Simulation summary

At the spin-polarised G₀W₀@r²SCAN (with PBEsol+U's spin-orbit coupling added) level, CaCrTeO₆ (P3̄1c) (start: r²SCAN) shows a r2SCAN+G0W0 band gap with SOC of 2.21 eV, a CBM spin splitting (G0W0+SOC, r²SCAN starting point) of 0.00 eV and a position of the lowest empty d state relative to the CBM from r²SCAN-based G₀W₀ with spin-orbit coupling of 0.00 eV.

According to spin-polarised G₀W₀@r²SCAN (with r²SCAN+U's spin-orbit coupling added), Sr₂CuF₆ (Cmce) (start: r²SCAN) has a r2SCAN+G0W0 band gap with SOC of 6.69 eV, a CBM spin splitting (G0W0+SOC, r²SCAN starting point) of 1.58 eV and a position of the lowest empty d state relative to the CBM from r²SCAN-based G₀W₀ with spin-orbit coupling of 0.00 eV.

According to spin-polarised G₀W₀@r²SCAN (with r²SCAN+U's spin-orbit coupling added), NiGe(BO₃)₂ (R3̄) (start: r²SCAN) has a r2SCAN+G0W0 band gap with SOC of 6.11 eV and a CBM spin splitting (G0W0+SOC, r²SCAN starting point) of 0.07 eV.

According to spin-polarised G₀W₀@r²SCAN (with r²SCAN+U's spin-orbit coupling added), CaLa2CoO6 (R-3) (start: r²SCAN) has a r2SCAN+G0W0 band gap with SOC of 1.53 eV, a CBM spin splitting (G0W0+SOC, r²SCAN starting point) of 1.13 eV and a position of the lowest empty d state relative to the CBM from r²SCAN-based G₀W₀ with spin-orbit coupling of 0.00 eV.